DFT results

When Ti2NbTc2 [R-3m] is calculated with r2SCAN, the magnetic moment is 0.0 Bohr magnetons per atom.
When BeSiSb2 [I-42d] is calculated with HSE06, the magnetic moment is 0.0 Bohr magnetons per atom.